Computed values

Calculations on the reaction B2H6 → H* + B2H5* (dissociative adsorption) on uncovered Pt(111) surface (1.07 nm² surface cell) with r2SCAN+rVV10 (remark: its electronic state is in doubt; other bonds change too) yield a zero-point correction to the reaction energy (from the separated reactants to the product) of -0.17 eV.

With r2SCAN+rVV10, we obtain for the etch step NF3(g) → 2 F (each on 1 Sn) + NF (on 1 O) (NF3 breaking its N-F bond) on bare (110) surface of rutile SnO2 (1.29 nm² surface cell) (remark: sensitive to the slab's thickness; charges from the smooth valence density) a Bader charge of the reacting Sn atom at the transition state of 2.56 e, a Bader charge of the reacting O atom at the transition state of -1.18 e, a Bader charge of the reacting N atom at the transition state of 0.93 e and a Bader charge of the reacting F atom at the transition state of -0.46 e.

Calculations on the etch step (*Ge)(*GeH)2GeF + HCl(g) → (*GeH)2GeClF + *GeH (HCl breaking the Ge-Ge back bond) on Ge(110) surface with each topmost Ge atom bonded to one H atom (1.36 nm² surface cell) with rev-vdW-DF2//r2SCAN+rVV10 (remark: not checked against measurements) yield an adsorption energy before reaction (negative if bound) of -0.31 eV and a reaction energy (from the separated reactants to the product) of -0.22 eV.

Calculations on a strontium substitutional on molybdenum in 2H-molybdenum(IV) telluride with r2SCAN+rVV10 (remark: this charge state isn't settled) yield a Bader charge of the Sr atom (defect charge 0) of 1.26 e and a Bader charge of the Sr atom (defect charge -1) of 1.24 e.

With DD-PBE0 on HSE06 geometries, we obtain for a pair made of a magnesium substitutional on hafnium and a fluorine substitutional on oxygen in ordered Hf0.5Zr0.5O2 (Pc, no. 7) (polar orthorhombic phase, Hf and Zr in alternate (001) planes, charge 0, spin 1/2, on the O site with 1 Hf and 2 Zr at a mean 2.11 Å, about C1 symmetry, nucleus: Zr with 7 O at 2.01 to 2.27 Å, 2.27 Å from the atom with the most spin) (remark: this charge is never the stable one; the isotropic part is numerically unsure by about 3 MHz; the isotropic part lacks core polarization) an isotropic ⁹¹Zr hyperfine coupling a of 8.19 MHz.

With r2SCAN+rVV10, we obtain for the band of the symmetric Mo-F stretch of F bonded to Mo (one mode per cell) at the reacting site after the step O-H* + MoF6 → O-MoF5* + HF on hydroxylated m-HfO2(-111) with 2.3 terminal and 2.3 bridging OH groups per nm² (cell area 1.3 nm²) (remark: such values missed their lab check in r2SCAN+rVV10; other bonds also changed, which the equation doesn't show; the product may have lower forms) a harmonic wavenumber of 701 cm-1 and a harmonic wavenumber with D in place of H of 703 cm-1.

With r2SCAN on r2SCAN+rVV10 geometries, we obtain for a surface Ta atom (bonded to 10 Ta, and to Cl of the adsorbate; level with the adsorbate-free surface's top heavy atom; one of 7 alike) beside reacted MoCl5 (split into Mo (on Ta) and 5 × Cl (on Ta)) on bare Ta(110) (coverage 0.81 per nm²) (remark: other products may be lower) a Bader charge of Ta (ground state) of 0.15 e, a Bader charge of Ta (with the core hole, counting its charge) of -0.54 e and a range of the initial-state Ta 4f7/2 shifts over the like atoms (highest less lowest) of 0.13 eV.

Calculations on S-doped GaP (F-43m, 3.9×10²⁰ cm⁻³, 1.56% of P sites substituted) (periodically repeated neutral dopants, lattice constants fixed at the undoped r2SCAN values, no SOC) with TASK on r2SCAN geometries (remark: not checked against measurements) yield a number of free electrons per dopant of 1.

Calculations on the SiH2Cl2* → SiHCl2* + H* step on Si-terminated NbSi2(10-12) at a CH3O precoverage of 7.8 nm⁻² (surface cell area 1.53 nm²) with r2SCAN+rVV10//rev-vdW-DF2 (remark: the same calculation in rev-vdW-DF2 missed its lab check on clean surfaces' barriers; the saddle has no imaginary mode on a rigid slab; the surface itself rearranges; the layer rearranges into a higher form than its reference, and a lower one may exist) yield an energy of the transition state relative to the gas-phase reactant of 1.21 eV.

Calculations on the BH2OC(CF3)(CHC(CF3)(O)) adsorbate on Ir(111) with detailed balance with unit sticking on rev-vdW-DF2 (remark: this method missed its lab check on binding energies; a bond is so stretched that an adsorbate may be little more than its pieces; a lower, chelated state may have been missed; some starts fell apart, so it may be short-lived) yield a log10 of the desorption rate constant in s⁻¹ (200 °C) of -5.5, a log10 of the desorption rate constant in s⁻¹ (300 °C) of -1.2 and a log10 of the desorption rate constant in s⁻¹ (400 °C) of 1.8.

Calculations on the gas-phase ion-pair formation e⁻ + Cu(acac)(py) → Cu(acac)⁻ + pyridine⁺ + e⁻ (acac: acetylacetonato, py: pyridine) with PBE0-D3(BJ)//ωB97X-D3(BJ) (remark: not checked against measurements) yield a thermochemical threshold energy at 0 K of 9.89 eV.

With LAK on r2SCAN geometries, we obtain for an O atom (bonded to 1 In, 1 Ga and 2 Zn; 2.52 Å from the defect) at an O vacancy (charge +2; the missing O was bonded to 2 In and 1 Zn; nearest metals Zn at 2.2 Å, In at 2.6 Å, In at 2.6 Å, Zn at 2.9 Å and In at 3.1 Å) in a-InGaZnO (In:Ga:Zn = 3:1:2) (remark: such values missed their lab check; a learned potential made the glass) a quadrupole coupling C_Q of ¹⁷O of 3.56 MHz.

Calculations on a Zn atom (bonded to 5 O; 3.54 Å from the defect) at an O vacancy holding one H (charge -1; as H on metal; the missing O was bonded to 1 Ga and 2 Zn; nearest metals Zn at 1.3 Å, Zn at 2.0 Å, Ga at 2.7 Å, Ga at 3.2 Å and Ga at 3.4 Å) in amorphous gallium-zinc oxide (1:2 Ga:Zn) with r²SCAN (remark: such values missed their lab check; a learned potential made the glass; metals trap two of the electrons, and in HSE06 such forms are almost never as stable as charge +1) yield a quadrupole coupling C_Q of ⁶⁷Zn of -20.2 MHz and a field-gradient asymmetry η of 0.43.

With r²SCAN, we obtain for an O atom (bonded to 3 In; 2.82 Å from the defect) at an O vacancy (charge +2; the missing O was bonded to 4 In; nearest metals In at 2.2 Å, In at 2.6 Å, In at 2.7 Å, In at 2.8 Å and In at 3.6 Å) in amorphous In2O3 (remark: such values missed their lab check; a learned potential made the glass; includes a lasting rearrangement of the glass) a quadrupole coupling C_Q of ¹⁷O of 6.58 MHz and a field-gradient asymmetry η of 0.43.

With LDA, we obtain for Sc,H-codoped polar orthorhombic Hf0.5Zr0.5O2 (Pca2₁) with Sc on 6.25% of cation sites and H on 3.12% of anion sites (zero external stress, random alloy modelled by one Hf15Zr15Sc2O62H2 SQS) (remark: not checked against measurements) a calculated band gap (counting any defect levels) of 3.97 eV.

Calculations on Al-on-Hf substitutional defect near the amorphous HfO2/amorphous InGaZn4O7 heterointerface (at a depth of 1.0 Å in amorphous HfO2 from interface 1, 5-fold coordinated by O) with HSE06 (remark: one site in one model) yield a net spin moment (charge state 0) of 1 μB, a length of the Al atom's shortest bond, to O (charge state 0) of 1.757 Å, an intrinsic atomic orbital (IAO) charge of the Al atom (charge state 0) of 1.20 e and a largest Hirshfeld spin of one atom, on O (charge state 0) of 0.50 μB.

With RPBE//rev-vdW-DF2, we obtain for the reaction Rh(C2H4)2(Cp)* → Rh(cyclo[CCHCHCHCH])(C2H4)2* + H* on Rh(211) precovered with 11.2 H per nm² (surface cell area 1.78 nm²) an energy of the transition state relative to the gas-phase reactant of 1.58 eV.

With ωB97M-V//ωB97X-D3(BJ), we obtain for Al(CH3CH(CH3)O)(CH3)2 + CH3SH → Al(CH3S)(CH3)2 + CH3CH(CH3)OH (gas phase) a Eckart tunneling factor at the highest transition state (100 °C) of 1, a Eckart tunneling factor at the highest transition state (200 °C) of 1, a Eckart tunneling factor at the highest transition state (300 °C) of 1 and a Eckart tunneling factor at the highest transition state (400 °C) of 1.

With r2SCAN on HSE06 geometries, we obtain for a pair made of a silicon substitutional on gallium and a lithium substitutional on gallium in GaN (gallium(III) nitride) (charge 0, spin 1/2, about Cs symmetry, nucleus: N with 4 Ga at 1.95 to 1.96 Å, 2.99 Å from the atom with the most spin, mean of 2 alike) (remark: in a test radical the isotropic part was over 25% off the all-electron value) an isotropic ¹⁴N hyperfine coupling a of 4.80 MHz and an axial ¹⁴N hyperfine coupling b (A∥ = a + 2b) of 2.77 MHz.

Calculations on a pair made of an oxygen vacancy and a beryllium substitutional on gallium in beta-gallia (q = -1, 6-coordinate Ga and 3-coordinate O sites, point group C1 (approximately Cs)) with r²SCAN yield a mean distance from Be to 3 O neighbours (for the defect's Be) of 1.584 Å and a net spin moment of 0 μB.

Calculations on an O atom (bonded to 1 In and 2 Ga; 3.79 Å from the defect) at interstitial H (charge -1; as H on metal; nearest metals Zn at 1.6 Å, Ga at 1.8 Å, In at 3.1 Å, In at 3.3 Å and In at 3.3 Å) in a-InGaZnO (In:Ga:Zn = 3:1:1) with r²SCAN (remark: not checked against measurements; a learned potential made the glass; usually not the lowest form at this charge; without the cell's charged background, about 0.2 eV higher per unit of positive charge; with the core hole its sign may differ) yield an initial-state O 1s binding-energy shift (relative to its element's mean in the defect-free film) of -0.02 eV and an initial-state O 1s binding-energy shift (relative to the same atom without the defect) of -0.04 eV.

Calculations on Al(CH3)3 adsorbed on the Al-terminated (110) face of Al3Ta after preadsorption of 8.6 CH3O species per nm² (surface cell area 1.4 nm²) with optB88-vdW//rev-vdW-DF2 (remark: the same calculation in rev-vdW-DF2 missed its lab check on clean surfaces; an adsorbed state may be short-lived; the layer has a lower arrangement that the search missed; it binds differently on the clean surface) yield a change in adsorption energy from the clean surface (positive if weaker) of 0.51 eV.

With r2SCAN on r2SCAN+rVV10 geometries, we obtain for a free-standing (-111) film of 6 cation layers cut from monoclinic (P21/c) Hf0.5Zr0.5O2 (Hf and Zr in alternate planes, with 2 H2O taken up on each face, doped with 1 Sr for Hf and 1 O vacancy per 44 Å² cell, dopants in the second cation layer at the face with the higher vacuum level before doping) (remark: not checked against measurements) a solution energy (taking up rock-salt SrO and giving off monoclinic HfO2) of 1.458 eV per Sr.

With optB88-vdW on rev-vdW-DF2 geometries, we obtain for an ordered monolayer of the amine C18H39N (R-NH2 → RNH2*, R = octadecyl) on bare CoSi2(111), ending in a Si-Co-Si trilayer (grafting density 4.1 molecules/nm², 2 per simulation cell) (remark: not checked against measurements; not every molecule is bonded to the surface) a reaction energy per molecule (from the uncoated surface and the gas, negative if favourable) of -2.74 eV.

With r²SCAN, we obtain for one additional O atom incorporated in an amorphous NbN matrix (individual cell, minimum-energy site, local environment: Nb at 2.09, 2.15, 2.25, 2.39 Å) (remark: a most stable site has a host atom moved to another place, and a lower one may have been missed; a learned potential made the glass) a Bader charge of O of -1.32 e, a rough partial volume of O of 7.2 Å³ and a largest displacement of a host atom (one of N) of 3.35 Å.

Calculations on N2 adsorbed on the Si/Ti termination of Ti5Si3(0001) with rev-vdW-DF2 (remark: the program warned about an electronic state) yield a shortest bond from adsorbate N to surface Ti of 1.90 Å, a shortest bond from adsorbate N to surface Si of 2.04 Å and a N-N bond length within the adsorbate of 1.35 Å.

Calculations on a bilayer of MoSiGeN4 (N-Si-N-Mo-N-Ge-N from the bottom) on MoSiGeN4 (N-Ge-N-Mo-N-Si-N from the bottom) in AbBcBbA BcCaCcB stacking (bottom-up stacking notation, uppercase anions) with optB86b-vdW (remark: not checked against measurements) yield an interlayer spacing between the facing atomic planes of 2.980 Å, an electrostatic potential step (vacuum above minus below) of 167.0 mV, an interlayer shear mode of rigid layers of 17.1 cm-1, an interlayer breathing mode of rigid layers of 30.0 cm-1 and a mean electrostatic potential at the upper layer's atoms minus the lower's of 163.2 mV.

Calculations on an As vacancy with added H near the interface of Al2O3 on As-terminated In0.5Ga0.5As(001) (1.1 Å into the In0.5Ga0.5As from interface 1, the upper As-terminated (001) face of In0.5Ga0.5As against Al2O3) with HISS (remark: one site in one model; not checked against measurements) yield a passivation reaction energy (negative if exothermic) exchanging atoms with H2 molecules (Fermi level at mid-gap of In0.5Ga0.5As) of -0.71 eV.

With HSE06 on r2SCAN+rVV10 geometries, we obtain for vacancy-compensated Gd-doped HfO2 in the antipolar Pbca structure, 12.5% Gd on cation sites, 3.12% V_O on O sites (coherent with the (001) plane of the polar phase at 0% biaxial strain, in its own most stable orientation, one SQS supercell (Hf28Gd4O62)) (remark: not checked against measurements; 4f levels left out) a highest filled level relative to the polar Pca21 film's (aligned at the anions) of -0.05 eV and a lowest empty level relative to the polar Pca21 film's (aligned at the anions) of -0.03 eV.

With r²SCAN, we obtain for heavily Ti-doped ZnO (P6₃mc) at a doping level of 5.9×10²⁰ cm⁻³ (1.39% of Zn replaced) (periodically repeated neutral dopants, lattice constants fixed at the undoped r2SCAN values, no SOC) (remark: the same calculation in HSE06 missed its lab check) a calculated change in the band gap on doping (between the host-like band edges) of -0.009 eV.

Calculations on a Ga atom (bonded to 4 O; 3.66 Å from the defect) at an O vacancy holding one H (charge -1; as H on metal; the missing O was bonded to 1 In and 2 Ga; nearest metals Ga at 1.7 Å, Ga at 1.9 Å, In at 2.2 Å, In at 3.2 Å and Ga at 3.5 Å) in amorphous indium-gallium oxide (1:2 In:Ga) with LAK on r2SCAN geometries (remark: such values missed their lab check; a learned potential made the glass; the structure isn't a minimum in HSE06; metals trap two of the electrons, and in HSE06 such forms are almost never as stable as charge +1) yield a quadrupole coupling C_Q of ⁷¹Ga of -9.8 MHz.

Calculations on an In atom (bonded to 5 O; to 6 O without the defect; 2.74 Å from the defect) at an O vacancy holding one H (charge +1; as H on metal; the missing O was bonded to 4 In and 1 Zn; nearest metals Zn at 2.1 Å, In at 2.3 Å, In at 2.3 Å, In at 2.5 Å and In at 2.7 Å) in amorphous indium-zinc oxide (2:1 In:Zn) with r²SCAN (remark: not checked against measurements; a learned potential made the glass; without the cell's charged background, about 0.2 eV higher per unit of positive charge; with the core hole its sign may differ) yield an initial-state In 1s binding-energy shift (relative to its element's mean in the defect-free film) of 0.16 eV and an initial-state In 1s binding-energy shift (relative to the same atom without the defect) of 0.23 eV.